According to r2SCAN, the Zr-Cu-Al compound Zr4CuAl (space group P4/mcc, No. 124) has an average QTAIM atomic volume of Zr of 19.7 Å³, an average QTAIM atomic volume of Cu of 19.6 Å³ and an average QTAIM atomic volume of Al of 21.5 Å³.
According to r2SCAN, Ti13Nb3 (space group Amm2) has an average QTAIM atomic volume of Ti of 16.2 Å³ and an average QTAIM atomic volume of Nb of 24.2 Å³.
At the r2SCAN+rVV10 level, Be(NH3)2Cl2 (space group P21/c) shows an average QTAIM atomic volume of Be of 1.6 Å³, an average QTAIM atomic volume of N of 16.1 Å³, an average QTAIM atomic volume of H of 3.5 Å³ and an average QTAIM atomic volume of Cl of 33.2 Å³.
At the r2SCAN level, strontium zinc germanide (SrZnGe2) (space group Cmcm, No. 63) shows an average QTAIM atomic volume of Sr of 19.6 Å³, an average QTAIM atomic volume of Zn of 16.7 Å³ and an average QTAIM atomic volume of Ge of 26.1 Å³.